Computed values

Q: What does HSE give for HgGa2O4 (space group Fd-3m)?
A: The Nv*K* (electrons, HSE06) is 1, the HSE06 electron effective mass along the lightest direction is 0.22 m₀, the largest principal electron effective mass (HSE06) is 0.22 m₀, the assured Fermi surface complexity factor for electrons from HSE06 is 1, the assured electron density-of-states effective mass (HSE06) is 0.21 m₀ and the smallest vertical energy difference, up to 5 eV, between the electron band and the next band near the conduction band edge in HSE06 is 3.60 eV.

Q: What does HSE give for triclinic InGa3O6 (space group P-1)?
A: The Nv*K* (electrons, HSE06) is 1, the HSE06 electron effective mass along the lightest direction is 0.26 m₀, the largest principal electron effective mass (HSE06) is 0.27 m₀, the assured Fermi surface complexity factor for electrons from HSE06 is 1, the assured electron density-of-states effective mass (HSE06) is 0.26 m₀ and the smallest vertical energy difference, up to 5 eV, between the electron band and the next band near the conduction band edge in HSE06 is 3.72 eV.

Q: What does HSE give for BiMg2InO6 (space group R3)?
A: The Nv*K* (electrons, HSE06) is 1, the HSE06 electron effective mass along the lightest direction is 0.36 m₀, the largest principal electron effective mass (HSE06) is 0.37 m₀, the assured Fermi surface complexity factor for electrons from HSE06 is 1, the assured electron density-of-states effective mass (HSE06) is 0.35 m₀ and the smallest vertical energy difference, up to 5 eV, between the electron band and the next band near the conduction band edge in HSE06 is 4.29 eV.